Computed values

Within HSE06 on r2SCAN geometries, an O atom (bonded to 2 In and 2 Zn; 3.12 Å from the defect) at interstitial H (charge -1; as H on metal; nearest metals In at 1.9 Å, In at 2.1 Å, In at 2.8 Å, In at 2.8 Å and Zn at 2.9 Å) in InGaZnO₄ in a low-density amorphous state at 4.75 g/cm³ (remark: such values missed their lab check; a learned potential made the glass; the structure isn't a minimum in HSE06; usually not the lowest form at this charge; the sign means little, as η is near 1) is found to have a C_Q (e²qQ/h) of ¹⁷O of 2.26 MHz.